At the r2SCAN+rVV10 level, the reaction HCl(g) → HCl(surface, split or whole) on clean (110) surface of GaAs following HCl adsorption to a coverage of 0.7 molecules/nm² (A = 1.35 nm² per surface cell) (remark: this method missed its lab check on metals) shows an avg. reaction energy, zero to current coverage of -1.32 eV. At the HSE06-D3(BJ)//r2SCAN+rVV10 level, the etch step (*N)(*O)2SiF + HF(g) + NH3(g) → (*N)(*O)SiF2 + *OH + NH3(g) (HF breaking the Si-O back bond, with NH3 as the proton's relay) on a-Si2N2O slab carrying 1.7 NH2, 3.4 OH and 3.4 NH per nm² of surface (at the reacting Si, whose initial neighbours F, O, O and N sit at 1.59, 1.62, 1.62 and 1.70 Å, with cleavage of the 1.62 Å bond, lateral cell area 1.18 nm²) (remark: its edge-sharing tetrahedra may be unusually reactive; one patch of a glass that a learned potential made; one site of one small amorphous model; the surface is metastable, as it has a lower form) shows a calculated Eg (thin slab with surface states, after the step, any gaseous product desorbed) of 5.31 eV, an E_HOMO of the reacted slab (E_vac = 0, any gas product removed) of -6.79 eV and a position of the slab's lowest empty electronic level after the step and loss of any gaseous product (vacuum level set to zero) of -1.48 eV. According to r2SCAN+rVV10//rev-vdW-DF2, hydrogen abstraction from HCOOH* by acac*, yielding HCOO* and Hacac*, on Ir(100) (Hacac: acetylacetone (enol), acac: acetylacetonate) (remark: not checked against measurements) has a surface reaction energy ΔE, each adsorbate in its own cell of -0.76 eV. At the r2SCAN-D4/SMD//B3LYP-D4 level, the aqueous cleavage of the Si-N bond of Si(NH2)2F-N(SiH3)2 (a cluster model of silicon nitride) by water (helped by NH3) (3 further explicit waters, etchant at 1 mol/L, associative path) (remark: this method missed its lab check; in ωB97M-V/SMD it lies below a neighboring minimum, so is no barrier from that side) shows a ΔG of TS2 vs. separated reactants (H transfer, 25 °C) of 19.5 kJ mol⁻¹, a free energy of the H-transfer transition state TS3 relative to the isolated reactants at 25 °C of 9.0 kJ mol⁻¹, a ΔG‡ of TS4 (H transfer) measured from the separated reactants at 25 °C of 13.5 kJ mol⁻¹ and a relative free energy of the H-transfer TS6 with respect to the isolated reactants at 25 °C of 11.3 kJ mol⁻¹. At the LAK on r2SCAN geometries level, a Ga atom (bonded to 5 O; 3.78 Å from the defect) at an O vacancy (charge 0; the missing O was bonded to 3 Ga; nearest metals Ga at 1.4 Å, Ga at 1.6 Å, Ga at 2.6 Å, Ga at 3.3 Å and Ga at 3.3 Å) in gallium zinc oxide (amorphous, 5 Ga per 1 Zn) (remark: such values missed their lab check; a learned potential made the glass; includes a lasting rearrangement of the glass) shows a gallium-71 quadrupolar coupling C_Q of -8.8 MHz. According to r2SCAN meta-GGA, a Zn atom (with a share of the trapped electrons; neighbours O at 1.95 and 1.97 Å; nearest metal Zn at 2.36 Å; 2.09 Å from the defect) at an O vacancy (charge 0; the missing O was bonded to 1 In and 3 Zn; nearest metals Zn at 1.6 Å, Zn at 2.1 Å, Zn at 2.3 Å, In at 2.6 Å and Zn at 3.3 Å) in indium zinc oxide (amorphous, 1 In per 5 Zn) (remark: a learned potential made the glass) has a change in s-orbital occupation in the atomic sphere relative to the same atom in the defect-free structure of 0.15. According to HSE06 hybrid DFT, a Sb-on-Y substitution in cubic Y2O3 (6-fold O-coordinated Y site, mean distance 2.28 Å, total magnetic moment 0 μB for q = +2 and 1 μB for q = +1) (remark: one charge is never the lowest (negative U); such values missed their lab check) has a full width at half maximum of the emission band at 0 K for electron capture at charge +2 of 0.50 eV. At the r2SCAN meta-GGA level, a Zn atom (bonded to 3 O and 1 H; to 4 O without the defect; 1.89 Å from the defect) at an O vacancy holding one H (charge +1; as H on metal; the missing O was bonded to 4 Zn; nearest metals Zn at 1.9 Å, Zn at 1.9 Å, Zn at 1.9 Å, Zn at 2.2 Å and Ga at 3.4 Å) in a-In–Ga–Zn–O with cation ratio In:Ga:Zn = 5:1:6 (remark: not checked against measurements; a learned potential made the glass; without the cell's charged background, about 0.2 eV higher per unit of positive charge; with the core hole its sign may differ) shows a Zn 1s binding energy shift without final-state effects, relative to the Zn average in the defect-free film of 1.23 eV and a Zn 1s binding energy shift without final-state effects, relative to the same atom in the absence of the defect of 0.81 eV. According to ωB97M-V/SMD//B3LYP-D4, Ge-H scission by HF2⁻ (aq., Ge(GeH3)(SiH3)2-H cluster for SiGe) (1 M etchant, +3 explicit H2O, direct reaction, no adduct formed) (remark: this method missed its lab check; ωB97M-V's barriers for Ge and SiGe are far above those from measured etch rates) has a ΔG‡ component at 25 °C from the electronic energy in vacuum of 38.7 kJ mol⁻¹, an implicit solvation term in ΔG‡ (25 °C) of 44.6 kJ mol⁻¹, a contribution of the zero-point energy change to the free energy of activation at 25 °C of 0.6 kJ mol⁻¹, a finite-temperature enthalpy correction to the Gibbs free energy barrier (without ZPVE) at 25 °C of 2.3 kJ mol⁻¹ and an entropic contribution (−TΔS‡) to the Gibbs free energy of activation at 25 °C of 50.9 kJ mol⁻¹. According to DD-PBE0 on HSE06 geometries, a Mg–Cd defect pair (Mg_Ga–Cd_Ga) in GaN (charge -1, spin 1/2, about Cs symmetry, nucleus: Ga with 4 N at 1.91 to 1.95 Å, 1.91 Å from the atom with the most spin, mean of 2 alike) (remark: the isotropic part lacks core polarization) has a ⁶⁹Ga isotropic hyperfine coupling of -82.8 MHz and a b(⁶⁹Ga) (axial hf term, A∥ = a + 2b) of -1.25 MHz. At the HSE06+D3(BJ)//r2SCAN+rVV10 level, a 4-atom Ni cluster on hydroxylated monoclinic HfO2(-111), with 2.3 terminal OH and 2.3 bridging OH per nm² (lowest form found, unreacted with the surface) (remark: the same calculation in r2SCAN+rVV10 missed its lab check) shows a −E_form per atom of the adsorbed cluster, relative to isolated adatoms (positive = stable) of 0.57 eV, an average binding energy per atom of the supported cluster, free-atom reference (positive = bound) of 2.59 eV and an E_2 + E_2 − EN (adsorbed clusters, N the total number of atoms) of 0.90 eV. According to r2SCAN on HSE06 geometries, an Os-on-Ti substitution in rutile TiO2 (charge +3, spin 1/2, about D2h symmetry, nucleus: Ti with 6 O at 1.85 to 2.07 Å, 3.07 Å from the atom with the most spin, mean of 2 alike) (remark: not checked against measurements; the sign means little, as η is near 1) has a nuclear quadrupole coupling constant CQ of ⁴⁷Ti of 11.5 MHz. According to r2SCAN+rVV10, gallium-doped ZrO2 in the polar Pca2_1 phase, Ga on 6.25% of cation sites with compensating V_O on 1.56% of O sites (lattice-matched to the polar phase's (001) plane under 0% biaxial strain, own minimum-energy orientation, cation disorder from a single Zr30Ga2O63 SQS) (remark: not checked against measurements) has an energy referenced to the polar Pca21 film of 0.0 meV per formula unit. According to rev-vdW-DF2, the reaction SiH3F* → SiH2F* + H* on Ni/Si-terminated NiSi(010) (axes b < a < c) (remark: the barrier may be too low, as DFT didn't follow the whole path) has a Si-H bond length in the transition state (breaking bond) of 2.24 angstrom, a rigid-slab imaginary frequency at the first-order saddle point, given as a positive number of 452 cm⁻¹, a q_ads(TS), net Bader charge of -0.05 e and a zero-point energy correction to the forward activation energy of -0.06 eV. At the HSE06 hybrid DFT level, B on C's site next to a vacancy of C in C in Fd-3m (net spin 1 μB at charge 0 and 2 μB at charge -1) (remark: such values missed their lab check) shows a reorganization energy in charge state 0, from the optimized geometry of charge state -1 of 0.15 eV, a SHR in charge state 0, from the geometry of charge state -1 of 2.2, an effective mode energy in charge state 0, one-dimensional 0/-1 configuration coordinate of 69 meV, a reorganization energy in charge state -1, from the optimized geometry of charge state 0 of 0.15 eV, a SHR in charge state -1, from the geometry of charge state 0 of 2.2 and an effective mode energy in charge state -1, one-dimensional 0/-1 configuration coordinate of 68 meV. At the HSE06 hybrid DFT level, a Rh-on-Al substitution in α-Al2O3 (charge +1, spin 1/2, about C1 symmetry, nucleus: O with 3 Al at 1.86 to 2.01 Å and 1 Rh at 1.95 Å, 1.95 Å from the atom with the most spin) shows a ¹⁷O principal hyperfine coupling constant (smallest in magnitude) of 3.11 MHz, a ¹⁷O principal hyperfine coupling constant (middle by magnitude) of 5.40 MHz, a ¹⁷O HFC principal value Aii (greatest in magnitude) of -28.7 MHz and a core-polarization contribution to the ¹⁷O isotropic hyperfine coupling constant of 7.39 MHz.